First-principles data

## CaPtGa (Pnma), (010) face, 8.8 Å film
r2SCAN meta-GGA results
work function: 3.56 eV

## TaNb2N3 (P-6m2), (11-20) face, 8.8 Å film
r2SCAN meta-GGA results
work function: 4.29 eV